oxygen vacancy near the a-SiO2/a-InGaZnO4 interface, 3.2 Å into the amorphous SiO2 from interface 1, at a site bonded to 2 Si | r²SCAN (remark: one site in one model; a metastable level in HSE06; the same calculation in HSE06 missed its lab check) | +1/0 trap level above the valence band edge of amorphous InGaZnO4 0.30 eV
missing O atom with H added, near the boundary of amorphous Al2O3 on amorphous InGaZnO4, 1.6 Å into the amorphous InGaZnO4 from interface 2 | r²SCAN (remark: one site in one model; one charge is only metastable; the glass itself may hold the carrier; the passivant doesn't stay bonded at the defect; includes a wider rearrangement of the stack; an unsure charge correction; its depth differs with its charge; the same calculation in HSE06 missed its lab check) | +3/+1 trap level above the valence band edge of amorphous InGaZnO4 1.80 eV